{"formula": "TaNb₃N₄", "sg": "No. 187", "case": "-0.75% uniaxial strain along [0001]", "xc": "DFT-PBEsol", "D(E) averaged from about 0.2 eV below to about 0.2 eV above EF [states/eV per atom]": 0.098, "strain energy Es [meV/atom]": 1.518, "uniaxial stress (tension positive) [GPa]": -5.867}
{"formula": "MnFe3B4", "sg": "Pm", "case": "+2% biaxial strain in the (001) plane, other dimensions held", "xc": "DFT-PBEsol", "D(E) averaged from about 0.2 eV below to about 0.2 eV above EF [states/eV per atom]": 0.635, "spin polarization near EF [%]": -66.34, "maximum site-projected spin moment [μ_B]": 1.639, "avg. in-plane stress (+ = tension) [GPa]": 13.43}
{"formula": "BaZn", "sg": "No. 221", "xc": "DFT-PBEsol", "D(E) averaged from about 0.2 eV below to about 0.2 eV above EF [states/eV per atom]": 0.732, "Fermi velocity averaged over the Fermi surface [10⁵ m/s]": 6.358}
{"formula": "hexagonal NiSe", "xc": "DFT-PBEsol", "D(E) averaged from about 0.2 eV below to about 0.2 eV above EF [states/eV per atom]": 0.632, "Fermi velocity averaged over the Fermi surface [10⁵ m/s]": 4.240}